Simulation summary

Crystal & Symmetry & Case & Theory & Remark & Result \\
\hline
Co$_3$Pt$_2$Al & P2/m & - & MACE-MPA-0 (machine-learned potential) & - & formation energy -0.25 eV atom⁻¹ \\
trigonal Te & P3221 & neutral C interstitial, 27-atom cell & PBE+D3(BJ) & - & computed highest occupied to lowest unoccupied eigenvalue gap 0.000 eV \\
MoW2O9 & Cmmm & - & PBEsol & doubtful: the gap is so narrow that the bands may be inverted & CBM effective mass 0.23 m_e \\
InBNSb & R3m & S$_{\mathrm{N}}$ center, 1 in 7 & r2SCAN & - & substitution energy E$_{sub}$ 0.06 eV \\
WMo3C4 & P-6m2 & P substituting for C (next to 6 Mo), 1 in 12 & PBEsol & - & substitution energy E$_{sub}$ 0.37 eV \\
Ta$_3$CN$_2$ & Amm2 & - & r2SCAN & - & unit-cell parameter a 5.859 Å; b lattice parameter 9.057 Å; cell length c 5.281 Å; calculated density 13.82 g cm⁻³; average nearest-neighbor distance 2.089 Å; minimum distance between any two atoms 2.039 Å \\
ordered Mo$_{0.25}$W$_{0.75}$O$_3$ & Im-3m & - & CHGNet 0.3.0 (machine-learned potential) & - & volume 14.4 Å3/atom \\
rock-salt TiN & - & - & PBEsol & - & electronic density of states near the Fermi level (within about 0.4 eV) 0.392 states/eV per atom \\
ordered ZnS$_{0.5}$Se$_{0.5}$ & C222 & V$_{\mathrm{Se}}$ (q = 0) center, under +0.75% of biaxial strain in the (110) plane ({100} on the underlying cubic axes), 32-atom cell & PBE+D3(BJ) & - & computed largest energy gap near the Fermi level 1.728 eV; computed highest occupied to lowest unoccupied eigenvalue gap 1.728 eV \\
ordered Al$_{0.2}$In$_{0.4}$Ga$_{0.4}$P & I-4m2 & - & PBE & - & elastic stiffness coefficient c$_{33}$ 108.6 GPa; elastic stiffness coefficient c$_{44}$ 51.14 GPa; max. Γ phonon freq. (computed cell) 422.2 cm⁻¹; excess enthalpy over a mechanical mixture of I-4m2 In$_3$Ga$_2$P$_5$ and I-4m2 Al$_3$Ga$_2$P$_5$ 7.739 meV atom⁻¹ \\
diamond-cubic Ge & - & Si$_{\mathrm{Ge}}$ center, 1 in 32 & PBEsol & - & electronic density of states near the Fermi level (within about 0.4 eV) 0.036 states/eV per atom \\
GaAl$_2$NAs$_2$ & Imm2 & - & PBE & - & unit-cell parameter a 3.792 Å; b lattice parameter 11.35 Å; cell length c 5.219 Å; calculated density 4.250 g cm⁻³; average nearest-neighbor distance 2.121 Å; minimum distance between any two atoms 1.889 Å \\
ordered PbS$_{0.5}$Se$_{0.5}$ (11-20) surface & R-3m & 8.6 Å film & LDA & doubtful: it includes the strain energy of another functional's geometry & surface energy γ 0.53 J m⁻² \\
Ga$_3$N$_2$As (100) surface & Imm2 & 3.4 Å film & LDA & - & VBM depth below vacuum 5.75 eV \\
In$_2$GaTe$_3$ & P-3m1 & Sn$_{\mathrm{In}}$ center, 12.5% Sn & r2SCAN & - & unit-cell parameter a 4.355 Å; cell length c 10.56 Å; average distance from the dopant site to its 6 nearest neighbors 3.119 Å; relative change in volume per atom 0.748 % \\
Ni$_5$Al$_3$ & Cmmm & Cu$_{\mathrm{Ni}}$ center (next to 6 Al and 7 Ni), under -2% of biaxial strain in the (001) plane ({110} on the underlying tetragonal axes), 5% Cu & PBE & - & electronic density of states near the Fermi level (within about 0.4 eV) 0.501 states/eV per atom \\
TaSnS$_2$ & P6$_3$/mmc & O$_{\mathrm{i}}$ (q = 0) center, 32-atom cell, from the pure elements & PBE & doubtful: it includes the strain energy of another functional's geometry & formation energy E$_f$ -1.26 eV \\
ordered Rb$_{0.5}$K$_{0.5}$ZnF$_3$ & Fm-3m & - & PET-MAD-S 1.6 (machine-learned potential) & - & v$_t$ (polycrystal) 2.957 km s⁻¹; Debye temperature (elastic) 412.4 K \\
CoNi2Si6 & Immm & (110) surface, 12.3 Å film & PBEsol & - & vacuum work function 4.94 eV \\
C & Fd-3m & (111) surface, 10.3 Å film, hydrogen-capped & PBEsol & - & EA 0.78 eV \\
HfNbAlC & P-3m1 & - & PET-OMAD-S (machine-learned potential) & - & minimum optical phonon frequency ω$_{min}$ at the Γ point (imaginary modes negative) 65.19 cm⁻¹ \\
alpha-Ta2C & P-3m1 & (10-10) surface, 13.4 Å film & LDA & - & electronic density of states near the Fermi level (within about 0.2 eV) 0.617 states/eV per atom \\
rutile-type CrO$_2$ (100) surface & - & 4.4 Å film & PBE & - & surface energy γ 0.86 J m⁻² \\
LaYScAlO6 & R3 & Sr substituting for La, 1 in 4 & PBE & - & unit-cell parameter a 5.568 Å; cell length c 13.48 Å; average distance from the dopant site to its 3 nearest neighbors 2.450 Å; relative change in volume per atom 0.170 % \\